formula; symmetry; functional; result
Y5P4Se; Immm; DFT-r2SCAN; "ωp 3.38 eV; r.m.s. Fermi speed 7.65 ×10⁵ m/s; ρλ 33.8 ×10⁻¹⁶ Ω m²; lowest Drude plasma frequency 2.90 eV; ωp,max 3.77 eV; resistivity scaling figure of merit ρλ for the best axis 27.5 ×10⁻¹⁶ Ω m²"
ScRhBi2; P4/nmm; DFT-r2SCAN; "ωp 4.46 eV; r.m.s. Fermi speed 6.21 ×10⁵ m/s; ρλ 17.9 ×10⁻¹⁶ Ω m²; lowest Drude plasma frequency 3.32 eV; ωp,max 4.93 eV; resistivity scaling figure of merit ρλ for the best axis 15.2 ×10⁻¹⁶ Ω m²"
PdPt2Cu; R-3m; DFT-r2SCAN; "ωp 6.74 eV; r.m.s. Fermi speed 5.20 ×10⁵ m/s; ρλ 6.54 ×10⁻¹⁶ Ω m²; lowest Drude plasma frequency 4.62 eV; ωp,max 7.58 eV; resistivity scaling figure of merit ρλ for the best axis 5.33 ×10⁻¹⁶ Ω m²"
Mg2BiS; R-3m; DFT-r2SCAN; "ωp 5.06 eV; r.m.s. Fermi speed 9.93 ×10⁵ m/s; ρλ 20.3 ×10⁻¹⁶ Ω m²; lowest Drude plasma frequency 0.49 eV; ωp,max 6.18 eV; resistivity scaling figure of merit ρλ for the best axis 13.6 ×10⁻¹⁶ Ω m²"
Ti3Ni2Pt2As4; Pm; DFT-r2SCAN; "ωp 0.77 eV; r.m.s. Fermi speed 1.33 ×10⁵ m/s; ρλ 120 ×10⁻¹⁶ Ω m²; lowest Drude plasma frequency 0.70 eV; ωp,max 0.83 eV; resistivity scaling figure of merit ρλ for the best axis 109 ×10⁻¹⁶ Ω m²"
Y2Ru2Si2B; C2/m; DFT-r2SCAN; "ωp 3.06 eV; r.m.s. Fermi speed 4.25 ×10⁵ m/s; ρλ 24.0 ×10⁻¹⁶ Ω m²; lowest Drude plasma frequency 2.06 eV; ωp,max 3.51 eV; resistivity scaling figure of merit ρλ for the best axis 19.0 ×10⁻¹⁶ Ω m²"
Ba2Ca4Rh; I4/mmm; DFT-r2SCAN; "ωp 1.86 eV; r.m.s. Fermi speed 3.61 ×10⁵ m/s; ρλ 55.6 ×10⁻¹⁶ Ω m²; lowest Drude plasma frequency 1.68 eV; ωp,max 1.94 eV; resistivity scaling figure of merit ρλ for the best axis 52.0 ×10⁻¹⁶ Ω m²"
SrAgAl3; I4mm; DFT-r2SCAN; "ωp 5.46 eV; r.m.s. Fermi speed 8.62 ×10⁵ m/s; ρλ 14.3 ×10⁻¹⁶ Ω m²; lowest Drude plasma frequency 5.27 eV; ωp,max 5.55 eV; resistivity scaling figure of merit ρλ for the best axis 13.6 ×10⁻¹⁶ Ω m²"
Pd6AgAu; C2/m; DFT-r2SCAN; "ωp 4.45 eV; r.m.s. Fermi speed 3.43 ×10⁵ m/s; ρλ 11.6 ×10⁻¹⁶ Ω m²; lowest Drude plasma frequency 4.02 eV; ωp,max 4.68 eV; resistivity scaling figure of merit ρλ for the best axis 10.6 ×10⁻¹⁶ Ω m²"
YbPuGe2O7; C2; r2SCAN+U; "ωp 0.23 eV; r.m.s. Fermi speed 0.21 ×10⁵ m/s; ρλ 214 ×10⁻¹⁶ Ω m²; lowest Drude plasma frequency 0.11 eV; ωp,max 0.36 eV; resistivity scaling figure of merit ρλ for the best axis 94.7 ×10⁻¹⁶ Ω m²"
Sc5Ti3N8; R-3m; DFT-r2SCAN; "ωp 5.19 eV; r.m.s. Fermi speed 6.56 ×10⁵ m/s; ρλ 12.3 ×10⁻¹⁶ Ω m²; lowest Drude plasma frequency 5.04 eV; ωp,max 5.26 eV; resistivity scaling figure of merit ρλ for the best axis 12.1 ×10⁻¹⁶ Ω m²"
ThCr2Si2-type SrCo2Si2; I4/mmm; DFT-r2SCAN; "ωp 3.72 eV; r.m.s. Fermi speed 5.29 ×10⁵ m/s; ρλ 19.6 ×10⁻¹⁶ Ω m²; lowest Drude plasma frequency 3.37 eV; ωp,max 4.33 eV; resistivity scaling figure of merit ρλ for the best axis 17.1 ×10⁻¹⁶ Ω m²"
Li2PtIn; F-43m; DFT-r2SCAN; "ωp 7.22 eV; r.m.s. Fermi speed 9.64 ×10⁵ m/s; ρλ 9.45 ×10⁻¹⁶ Ω m²"
AgAu5Ga2; Immm; DFT-r2SCAN; "ωp 6.89 eV; r.m.s. Fermi speed 10.5 ×10⁵ m/s; ρλ 11.5 ×10⁻¹⁶ Ω m²; lowest Drude plasma frequency 6.09 eV; ωp,max 7.38 eV; resistivity scaling figure of merit ρλ for the best axis 10.0 ×10⁻¹⁶ Ω m²"
MgPd2In2; P4/mbm; DFT-r2SCAN; "ωp 5.25 eV; r.m.s. Fermi speed 10.2 ×10⁵ m/s; ρλ 18.9 ×10⁻¹⁶ Ω m²; lowest Drude plasma frequency 4.88 eV; ωp,max 5.92 eV; resistivity scaling figure of merit ρλ for the best axis 14.2 ×10⁻¹⁶ Ω m²"
Hf8C3N3S2; P-3m1; DFT-r2SCAN; "ωp 3.07 eV; r.m.s. Fermi speed 4.33 ×10⁵ m/s; ρλ 25.5 ×10⁻¹⁶ Ω m²; lowest Drude plasma frequency 2.53 eV; ωp,max 3.30 eV; resistivity scaling figure of merit ρλ for the best axis 21.8 ×10⁻¹⁶ Ω m²"
Ag12Zn2Ga5; C2/m; DFT-r2SCAN; "ωp 5.92 eV; r.m.s. Fermi speed 8.98 ×10⁵ m/s; ρλ 13.4 ×10⁻¹⁶ Ω m²; lowest Drude plasma frequency 5.69 eV; ωp,max 6.23 eV; resistivity scaling figure of merit ρλ for the best axis 12.9 ×10⁻¹⁶ Ω m²"
ordered Ba0.75Sr0.25Pd2; R3m; DFT-r2SCAN; "ωp 2.19 eV; r.m.s. Fermi speed 3.48 ×10⁵ m/s; ρλ 44.9 ×10⁻¹⁶ Ω m²; lowest Drude plasma frequency 2.15 eV; ωp,max 2.27 eV; resistivity scaling figure of merit ρλ for the best axis 39.8 ×10⁻¹⁶ Ω m²"
Tl3TeS3; C2/m; r2SCAN+rVV10; "ωp 0.45 eV; r.m.s. Fermi speed 1.77 ×10⁵ m/s; ρλ 455 ×10⁻¹⁶ Ω m²; lowest Drude plasma frequency 0.26 eV; ωp,max 0.57 eV; resistivity scaling figure of merit ρλ for the best axis 311 ×10⁻¹⁶ Ω m²"
La2Ir12P7; P-6; DFT-r2SCAN; "ωp 1.85 eV; r.m.s. Fermi speed 1.92 ×10⁵ m/s; ρλ 32.4 ×10⁻¹⁶ Ω m²; lowest Drude plasma frequency 1.73 eV; ωp,max 2.07 eV; resistivity scaling figure of merit ρλ for the best axis 25.3 ×10⁻¹⁶ Ω m²"
Y6NiSn2; P-62m; DFT-r2SCAN; "ωp 2.68 eV; r.m.s. Fermi speed 3.47 ×10⁵ m/s; ρλ 26.6 ×10⁻¹⁶ Ω m²; lowest Drude plasma frequency 1.36 eV; ωp,max 4.22 eV; resistivity scaling figure of merit ρλ for the best axis 11.4 ×10⁻¹⁶ Ω m²"
SrCuBi2; P4/nmm; r2SCAN+rVV10; "ωp 4.35 eV; r.m.s. Fermi speed 6.39 ×10⁵ m/s; ρλ 18.7 ×10⁻¹⁶ Ω m²; lowest Drude plasma frequency 2.26 eV; ωp,max 5.08 eV; resistivity scaling figure of merit ρλ for the best axis 14.2 ×10⁻¹⁶ Ω m²"
Cu3MgTe4; P-43m; DFT-r2SCAN; "ωp 4.03 eV; r.m.s. Fermi speed 4.97 ×10⁵ m/s; ρλ 17.8 ×10⁻¹⁶ Ω m²"
CaPd5Au7; Imm2; DFT-r2SCAN; "ωp 4.42 eV; r.m.s. Fermi speed 5.76 ×10⁵ m/s; ρλ 15.9 ×10⁻¹⁶ Ω m²; lowest Drude plasma frequency 4.22 eV; ωp,max 4.57 eV; resistivity scaling figure of merit ρλ for the best axis 14.4 ×10⁻¹⁶ Ω m²"